Calculated properties

Crystal	System	Theory	Remark	Result
amorphous Al₂O₃ surface with an OH density of 7.2 nm⁻²	reaction WF6 → WF5* + F* at a full inhibitor layer of aniline (bound by aniline + OH* → C6H6N* + H2O; 4.5 per nm²), 1.11 nm² cell	HSE06-D3(BJ)//r²SCAN+rVV10	not checked against measurements; one patch of a glass that a learned potential made; the slab has a lower form	reaction energy (from the separated reactants to the adsorbed products) 2.21 eV
pristine (1̄11) facet of m-ZrO₂	Br atom (bonded to Zr of the surface) of reacted HBr (split into Br (on Zr) and H (on O)), coverage 0.75 per nm²	r²SCAN on r²SCAN+rVV10 geometries	other products may be lower	Bader charge of Br (ground state) -0.70 e; Bader charge of Br (with the core hole, counting its charge) 0.04 e; adsorbate's gain of Bader electrons with the core hole (which overstates the charge transfer) 0.26